{"formula": "europium hydride bromide", "sg": "P4/nmm", "case": "(100)-oriented surface, 4.1 Å film", "xc": "DFT-HSE06", "magnetic moment per atom [μB/atom]": 2.33}